Computed values

* cubic diamond (C), carbon-hydrogen pair (C$_{\mathrm{i}}$–H$_{\mathrm{i}}$), net spin 1 μB at charge 0 and 0 μB at charge -1: r2SCAN meta-GGA (remark: such values missed their lab check) relaxation energy in charge state 0, from the equilibrium geometry of charge state -1 0.06 eV, Huang–Rhys factor in charge state 0, starting from the geometry of charge state -1 0.65, effective phonon energy ħΩ in charge state 0, along the 0/-1 configuration coordinate 93 meV, relaxation energy in charge state -1, from the equilibrium geometry of charge state 0 0.06 eV, Huang–Rhys factor in charge state -1, starting from the geometry of charge state 0 0.64, effective phonon energy ħΩ in charge state -1, along the 0/-1 configuration coordinate 92 meV
* hexagonal La$_2$O$_3$ (space group P-3m1), nitrogen-on-oxygen substitution, net spin 0 μB at charge +7 and 1 μB at charge +6, in a metastable form at charge +7: HISS (remark: it has rearranged away from the named sites; a lower electronic state was found; one charge is never the lowest (negative U); an unsure charge correction; such values missed their lab check) relaxation energy in charge state +7, from the equilibrium geometry of charge state +6 1.63 eV, Huang–Rhys factor in charge state +7, starting from the geometry of charge state +6 43, effective phonon energy ħΩ in charge state +7, along the +7/+6 configuration coordinate 34 meV, relaxation energy in charge state +6, from the equilibrium geometry of charge state +7 1.72 eV, Huang–Rhys factor in charge state +6, starting from the geometry of charge state +7 44, effective phonon energy ħΩ in charge state +6, along the +7/+6 configuration coordinate 36 meV
* InGaZnO4 (space group P2/m), N on O's site next to Sn on In's site, with its cations ordered, on the In site with 6 O neighbours at a mean 2.19 Å and the O site with 1 Ga + 3 In neighbours at a mean 2.15 Å, net spin 1 μB at charge +1 and 0 μB at charge 0: DD-r2SCAN (remark: the pair isn't bound at some charges; such values missed their lab check) relaxation energy in charge state +1, from the equilibrium geometry of charge state 0 1.08 eV, Huang–Rhys factor in charge state +1, starting from the geometry of charge state 0 33, effective phonon energy ħΩ in charge state +1, along the +1/0 configuration coordinate 28 meV, relaxation energy in charge state 0, from the equilibrium geometry of charge state +1 1.20 eV, Huang–Rhys factor in charge state 0, starting from the geometry of charge state +1 34, effective phonon energy ħΩ in charge state 0, along the +1/0 configuration coordinate 32 meV
* 4H-CSi, carbon-magnesium pair (C$_{\mathrm{Si}}$–Mg$_{\mathrm{Si}}$), on the quasi-cubic site of Si and the quasi-cubic site of Si, net spin 1 μB at charge -1 and 0 μB at charge -2: HSE06 hybrid DFT (remark: such values missed their lab check) relaxation energy in charge state -1, from the equilibrium geometry of charge state -2 0.40 eV, Huang–Rhys factor in charge state -1, starting from the geometry of charge state -2 5.5, effective phonon energy ħΩ in charge state -1, along the -1/-2 configuration coordinate 65 meV, relaxation energy in charge state -2, from the equilibrium geometry of charge state -1 0.45 eV, Huang–Rhys factor in charge state -2, starting from the geometry of charge state -1 5.7, effective phonon energy ħΩ in charge state -2, along the -1/-2 configuration coordinate 73 meV
* wurtzite GaN, zinc-vacancy pair (Zn$_{\mathrm{Ga}}$–V$_{\mathrm{N}}$), net spin 1 μB at charge +1 and 0 μB at charge 0: DD-r2SCAN (remark: one charge is never the lowest (negative U); such values missed their lab check) relaxation energy in charge state +1, from the equilibrium geometry of charge state 0 0.88 eV, Huang–Rhys factor in charge state +1, starting from the geometry of charge state 0 36, effective phonon energy ħΩ in charge state +1, along the +1/0 configuration coordinate 21 meV, relaxation energy in charge state 0, from the equilibrium geometry of charge state +1 0.97 eV, Huang–Rhys factor in charge state 0, starting from the geometry of charge state +1 36, effective phonon energy ħΩ in charge state 0, along the +1/0 configuration coordinate 24 meV
* cubic O$_3$Y$_2$, bismuth-on-yttrium substitution, on the Y site with 6 O neighbours at a mean 2.28 Å, net spin 0 μB at charge -2 and 1 μB at charge -3, in a metastable form at charge -3: HISS (remark: one charge is never the lowest (negative U); from an extrapolated curve; such values missed their lab check) relaxation energy in charge state -3, from the equilibrium geometry of charge state -2 1.33 eV, Huang–Rhys factor in charge state -3, starting from the geometry of charge state -2 56
* beta-N$_4$Si$_3$, carbon-titanium pair (C$_{\mathrm{Si}}$–Ti$_{\mathrm{Si}}$), net spin 1 μB at charge +1 and 0 μB at charge 0, in a metastable form at charge 0: r2SCAN meta-GGA (remark: from an extrapolated curve; such values missed their lab check) relaxation energy in charge state +1, from the equilibrium geometry of charge state 0 0.75 eV, Huang–Rhys factor in charge state +1, starting from the geometry of charge state 0 12
* diamond-cubic Ge (space group Fd-3m), B on Ge's site next to N on Ge's site, net spin 2 μB at charge -2 and 1 μB at charge -3: HSE06 hybrid DFT (remark: one charge is never the lowest (negative U); the spin is unsure; a lower electronic state was found; it has rearranged away from the named sites; the pair isn't bound at some charges; such values missed their lab check) relaxation energy in charge state -2, from the equilibrium geometry of charge state -3 0.20 eV, Huang–Rhys factor in charge state -2, starting from the geometry of charge state -3 13, effective phonon energy ħΩ in charge state -2, along the -2/-3 configuration coordinate 15 meV, relaxation energy in charge state -3, from the equilibrium geometry of charge state -2 0.13 eV, Huang–Rhys factor in charge state -3, starting from the geometry of charge state -2 10, effective phonon energy ħΩ in charge state -3, along the -2/-3 configuration coordinate 13 meV
* monoclinic Ga$_2$O$_3$, nitrogen-vacancy pair (N$_{\mathrm{O}}$–V$_{\mathrm{O}}$), on the O site with 3 Ga neighbours at a mean 1.91 Å and the O site with 4 Ga neighbours at a mean 2.01 Å, net spin 0 μB at charge +1 and 1 μB at charge 0, in a metastable form at charge +1: r2SCAN meta-GGA (remark: one charge is never the lowest (negative U); from an extrapolated curve; such values missed their lab check) relaxation energy in charge state 0, from the equilibrium geometry of charge state +1 2.52 eV
* HfZrO4 (space group Pc), Si on Hf's site next to a vacancy of O, on the O site with 2 Hf + 1 Zr neighbours at a mean 2.11 Å, net spin 0 μB at charge 0 and 1 μB at charge -1, in a metastable form at charge -1: r2SCAN meta-GGA (remark: it has rearranged away from the named sites; such values missed their lab check) relaxation energy in charge state 0, from the equilibrium geometry of charge state -1 0.83 eV, Huang–Rhys factor in charge state 0, starting from the geometry of charge state -1 20, effective phonon energy ħΩ in charge state 0, along the 0/-1 configuration coordinate 34 meV, effective phonon energy ħΩ in charge state -1, along the 0/-1 configuration coordinate 32 meV
* alpha-quartz O$_2$Si, carbon-potassium pair (C$_{\mathrm{O}}$–K$_{\mathrm{i}}$), net spin 1 μB at charge 0 and 0 μB at charge -1: HSE06 hybrid DFT (remark: such values missed their lab check) relaxation energy in charge state 0, from the equilibrium geometry of charge state -1 1.17 eV, Huang–Rhys factor in charge state 0, starting from the geometry of charge state -1 19, effective phonon energy ħΩ in charge state 0, along the 0/-1 configuration coordinate 51 meV, relaxation energy in charge state -1, from the equilibrium geometry of charge state 0 1.19 eV, Huang–Rhys factor in charge state -1, starting from the geometry of charge state 0 18, effective phonon energy ħΩ in charge state -1, along the 0/-1 configuration coordinate 55 meV
* monoclinic HfO2 (space group P21/c), Nb on Hf's site next to Si on Hf's site, net spin 2 μB at charge -1 and 1 μB at charge -2, in a metastable form at charge -2: DD-r2SCAN (remark: such values missed their lab check) relaxation energy in charge state -1, from the equilibrium geometry of charge state -2 0.97 eV, Huang–Rhys factor in charge state -1, starting from the geometry of charge state -2 26, effective phonon energy ħΩ in charge state -1, along the -1/-2 configuration coordinate 30 meV, effective phonon energy ħΩ in charge state -2, along the -1/-2 configuration coordinate 27 meV
* alpha-Al$_2$O$_3$, platinum-on-aluminum substitution, net spin 2 μB at charge -1 and 1 μB at charge -2: r2SCAN meta-GGA (remark: one charge is never the lowest (negative U); such values missed their lab check) relaxation energy in charge state -1, from the equilibrium geometry of charge state -2 2.43 eV, Huang–Rhys factor in charge state -1, starting from the geometry of charge state -2 110, effective phonon energy ħΩ in charge state -1, along the -1/-2 configuration coordinate 20 meV, relaxation energy in charge state -2, from the equilibrium geometry of charge state -1 1.76 eV, Huang–Rhys factor in charge state -2, starting from the geometry of charge state -1 97, effective phonon energy ħΩ in charge state -2, along the -1/-2 configuration coordinate 15 meV
* diamond cubic Si (space group Fd-3m), In on Si's site next to Pt on Si's site, net spin 1 μB at charge 0 and 0 μB at charge -1: r2SCAN meta-GGA (remark: such values missed their lab check) relaxation energy in charge state 0, from the equilibrium geometry of charge state -1 0.13 eV, Huang–Rhys factor in charge state 0, starting from the geometry of charge state -1 10, effective phonon energy ħΩ in charge state 0, along the 0/-1 configuration coordinate 12 meV, relaxation energy in charge state -1, from the equilibrium geometry of charge state 0 0.14 eV, Huang–Rhys factor in charge state -1, starting from the geometry of charge state 0 11, effective phonon energy ħΩ in charge state -1, along the 0/-1 configuration coordinate 13 meV
* monoclinic O$_2$Zr, arsenic-on-zirconium substitution, net spin 0 μB at charge +1 and 1 μB at charge 0: r2SCAN meta-GGA (remark: one charge is never the lowest (negative U); such values missed their lab check) relaxation energy in charge state +1, from the equilibrium geometry of charge state 0 1.77 eV, Huang–Rhys factor in charge state +1, starting from the geometry of charge state 0 42, effective phonon energy ħΩ in charge state +1, along the +1/0 configuration coordinate 39 meV, relaxation energy in charge state 0, from the equilibrium geometry of charge state +1 1.87 eV, Huang–Rhys factor in charge state 0, starting from the geometry of charge state +1 62, effective phonon energy ħΩ in charge state 0, along the +1/0 configuration coordinate 27 meV
* zinc blende AsGa, arsenic-vacancy pair (As$_{\mathrm{Ga}}$–V$_{\mathrm{Ga}}$), net spin 0 μB at charge -1 and 1 μB at charge -2: r2SCAN meta-GGA (remark: such values missed their lab check) relaxation energy in charge state -1, from the equilibrium geometry of charge state -2 0.14 eV, Huang–Rhys factor in charge state -1, starting from the geometry of charge state -2 8.5, effective phonon energy ħΩ in charge state -1, along the -1/-2 configuration coordinate 16 meV, relaxation energy in charge state -2, from the equilibrium geometry of charge state -1 0.14 eV, Huang–Rhys factor in charge state -2, starting from the geometry of charge state -1 8.4, effective phonon energy ħΩ in charge state -2, along the -1/-2 configuration coordinate 15 meV
* wurtzite AlN (space group P63mc), Ca on Al's site next to a vacancy of N, net spin 1 μB at charge -1 and 0 μB at charge -2: r2SCAN meta-GGA (remark: a lower electronic state was found; such values missed their lab check) relaxation energy in charge state -1, from the equilibrium geometry of charge state -2 0.73 eV, Huang–Rhys factor in charge state -1, starting from the geometry of charge state -2 12, effective phonon energy ħΩ in charge state -1, along the -1/-2 configuration coordinate 50 meV, relaxation energy in charge state -2, from the equilibrium geometry of charge state -1 0.69 eV, Huang–Rhys factor in charge state -2, starting from the geometry of charge state -1 11, effective phonon energy ħΩ in charge state -2, along the -1/-2 configuration coordinate 50 meV
* rutile O$_2$Ti, osmium-on-titanium substitution, net spin 1 μB at charge -1 and 0 μB at charge -2: DD-r2SCAN (remark: the spin is unsure; depends on the cell's size; such values missed their lab check) relaxation energy in charge state -1, from the equilibrium geometry of charge state -2 0.47 eV, Huang–Rhys factor in charge state -1, starting from the geometry of charge state -2 16, effective phonon energy ħΩ in charge state -1, along the -1/-2 configuration coordinate 16 meV, relaxation energy in charge state -2, from the equilibrium geometry of charge state -1 0.44 eV, Huang–Rhys factor in charge state -2, starting from the geometry of charge state -1 14, effective phonon energy ħΩ in charge state -2, along the -1/-2 configuration coordinate 17 meV
* zinc blende Ge$_{0.5}$Si$_{0.5}$ (space group F-43m), tantalum-on-germanium substitution: DD-RSH-CAM (remark: unreliable, as a larger cell changes the relaxation energy greatly) reorganization energy for electron capture by the q = 0 defect 0.10 eV
* wurtzite OZn (space group P6$_3$mc), tin-hydrogen pair (Sn$_{\mathrm{Zn}}$–H$_{\mathrm{i}}$), net spin 1 μB at charge +2 and 0 μB at charge +1: HSE06 hybrid DFT (remark: one charge is never the lowest (negative U); the pair isn't bound at some charges; such values missed their lab check) relaxation energy in charge state +2, from the equilibrium geometry of charge state +1 0.84 eV, Huang–Rhys factor in charge state +2, starting from the geometry of charge state +1 27, effective phonon energy ħΩ in charge state +2, along the +2/+1 configuration coordinate 26 meV, relaxation energy in charge state +1, from the equilibrium geometry of charge state +2 0.88 eV, Huang–Rhys factor in charge state +1, starting from the geometry of charge state +2 27, effective phonon energy ħΩ in charge state +1, along the +2/+1 configuration coordinate 29 meV
* tetragonal GeO$_2$, copper-on-germanium substitution, net spin 3 μB at charge 0 and 2 μB at charge -1: HISS (remark: such values missed their lab check) relaxation energy in charge state 0, from the equilibrium geometry of charge state -1 1.28 eV, Huang–Rhys factor in charge state 0, starting from the geometry of charge state -1 29, effective phonon energy ħΩ in charge state 0, along the 0/-1 configuration coordinate 38 meV, relaxation energy in charge state -1, from the equilibrium geometry of charge state 0 1.30 eV, Huang–Rhys factor in charge state -1, starting from the geometry of charge state 0 27, effective phonon energy ħΩ in charge state -1, along the 0/-1 configuration coordinate 42 meV
* cubic Sc2O3 (space group Ia-3), F on O's site, net spin 1 μB at charge 0 and 0 μB at charge -1: HSE06 hybrid DFT (remark: such values missed their lab check) relaxation energy in charge state 0, from the equilibrium geometry of charge state -1 1.00 eV, Huang–Rhys factor in charge state 0, starting from the geometry of charge state -1 20, effective phonon energy ħΩ in charge state 0, along the 0/-1 configuration coordinate 41 meV, relaxation energy in charge state -1, from the equilibrium geometry of charge state 0 0.85 eV, Huang–Rhys factor in charge state -1, starting from the geometry of charge state 0 17, effective phonon energy ħΩ in charge state -1, along the 0/-1 configuration coordinate 40 meV
* bixbyite In$_2$O$_3$, nitrogen-vacancy pair (N$_{\mathrm{O}}$–V$_{\mathrm{O}}$), net spin 1 μB at charge +2 and 0 μB at charge +1, in a metastable form at charge +1: DD-r2SCAN (remark: one charge is never the lowest (negative U); such values missed their lab check) relaxation energy in charge state +2, from the equilibrium geometry of charge state +1 1.06 eV, Huang–Rhys factor in charge state +2, starting from the geometry of charge state +1 37, effective phonon energy ħΩ in charge state +2, along the +2/+1 configuration coordinate 25 meV, relaxation energy in charge state +1, from the equilibrium geometry of charge state +2 1.08 eV, Huang–Rhys factor in charge state +1, starting from the geometry of charge state +2 30, effective phonon energy ħΩ in charge state +1, along the +2/+1 configuration coordinate 32 meV